{"formula": "monoclinic Ag3F7Zr", "sg": "Cm", "xc": "r2SCAN", "Vzz at the Zr nucleus [×10²¹ V/m²]": 2.49, "EFG asymmetry parameter η at the Zr site": 0.67, "magnitude of CQ(Zr) [MHz]": 10.6, "position of the highest-frequency peak in the zirconium NQR spectrum [MHz]": 2.97}
{"formula": "triclinic Hf3Mn8Ta", "sg": "P1", "xc": "r2SCAN", "Hf 5d orbital occupancy per atom": 3.2, "EF-referenced center of mass of the occupied Hf 5d partial DOS [eV]": -1.98, "Ta 5d orbital occupancy per atom": 4.1, "EF-referenced center of mass of the occupied Ta 5d partial DOS [eV]": -1.91, "Mn 3d orbital occupancy per atom": 5.7, "EF-referenced center of mass of the occupied Mn 3d partial DOS [eV]": -2.76}
{"formula": "Sr2Pt3Al5", "sg": "Cmc21", "xc": "r2SCAN", "average QTAIM atomic volume of Sr [Å³]": 17.4, "average QTAIM atomic volume of Pt [Å³]": 36.1, "average QTAIM atomic volume of Al [Å³]": 11.0}
{"formula": "BaBi2Se4", "sg": "Cmcm", "xc": "r²SCAN+rVV10", "Vzz at the Ba nucleus [×10²¹ V/m²]": 7.38, "EFG asymmetry parameter η at the Ba site": 0.03, "magnitude of CQ(Ba) [MHz]": 42.1, "position of the highest-frequency peak in the barium NQR spectrum [MHz]": 21.1, "Vzz at the Bi nucleus [×10²¹ V/m²]": -13.9, "EFG asymmetry parameter η at the Bi site": 0.09}
{"formula": "triclinic C9H6N2O", "sg": "P-1", "xc": "r²SCAN+rVV10", "C 2p orbital occupancy per atom": 2.7, "centroid of the occupied C 2p PDOS (E_VBM = 0) [eV]": -4.88, "H 1s orbital occupancy per atom": 0.7, "centroid of the occupied H 1s PDOS (E_VBM = 0) [eV]": -5.59, "O 2p orbital occupancy per atom": 4.3, "centroid of the occupied O 2p PDOS (E_VBM = 0) [eV]": -4.91}
{"formula": "rhombohedral Cl6Cs2InLi", "sg": "R-3m", "xc": "r²SCAN+rVV10 shifted to the HSE06 gap", "photon energy hν at the 1 per micron onset of direct absorption [eV]": 5.12, "computed offset of the absorption onset above the band gap [eV]": 0.29, "photon energy hν at the 10 per micron onset of direct absorption [eV]": 5.52, "direct absorption coefficient at 589 nm [per μm]": 0.00, "ideal solar conversion efficiency of a 0.5 micron thick PV cell without phonon-assisted absorption [%]": 0.0}
{"formula": "monoclinic CeFO4V", "sg": "C2/m", "xc": "r2SCAN", "average QTAIM atomic volume of Ce [Å³]": 14.9, "average QTAIM atomic volume of V [Å³]": 7.7, "average QTAIM atomic volume of O [Å³]": 16.2, "average QTAIM atomic volume of F [Å³]": 15.6}
{"formula": "tetragonal CuRuSn4", "sg": "I4/mcm", "xc": "r2SCAN", "ε1 at 633 nm": 18, "dielectric loss factor ε″ at 633 nm wavelength": 25}
{"formula": "tetragonal Rb2CuCl4·2H2O", "sg": "P4_2/mnm", "xc": "r2SCAN", "mh* (ab plane) [m_0]": 2.2, "c-axis hole mass mh,c [m_0]": 2.6}
{"formula": "orthorhombic barium nitridoborate (Ba3B2N4)", "sg": "P2_12_12_1", "xc": "r²SCAN shifted to the HSE06 gap", "a-axis refractive index at 589 nm": 2.07, "refractive index n along [010] at λ = 589 nm": 2.24, "index of refraction along c at a wavelength of 589 nm": 2.03}
{"formula": "orthorhombic Ba3LiO9Ru2", "sg": "Cmcm", "xc": "r2SCAN", "Ba 5p orbital occupancy per atom": 5.9, "centroid of the occupied Ba 5p PDOS (E_VBM = 0) [eV]": -11.31, "Ru 4d orbital occupancy per atom": 5.6, "centroid of the occupied Ru 4d PDOS (E_VBM = 0) [eV]": -4.56, "O 2p orbital occupancy per atom": 5.0, "centroid of the occupied O 2p PDOS (E_VBM = 0) [eV]": -2.91}
{"formula": "tetragonal Ag2O5S2Sc2Sr3", "sg": "I4/mmm", "xc": "r2SCAN", "Vzz at the Ag nucleus [×10²¹ V/m²]": -1.55, "EFG asymmetry parameter η at the Ag site": 0.00, "Vzz at the Sc nucleus [×10²¹ V/m²]": 6.25, "EFG asymmetry parameter η at the Sc site": 0.00, "magnitude of CQ(Sc) [MHz]": 33.3, "position of the highest-frequency peak in the scandium NQR spectrum [MHz]": 7.13}